Q: What does hybrid DFT (HSE06) give for SnZrO3 in R3m (+0.5% biaxial strain in the (0001) plane)?
A: The calculated E_g^dir is 3.676 eV.

Task: estimate the DFT (PBEsol) result for SnF4 (tin tetrafluoride) in I4/mmm (-1.6% biaxial strain in the (001) plane).
Answer: calculated E_g^dir 3.472 eV

Task: estimate the DFT (PBE) result for Sr2ZrTiO6 in I4/m.
Answer: calculated E_g^dir 2.648 eV

Q: What does DFT (PBE) give for TaIrS4 in Pmn21 (+1.6% biaxial strain in the (001) plane)?
A: The calculated E_g^dir is 0.373 eV.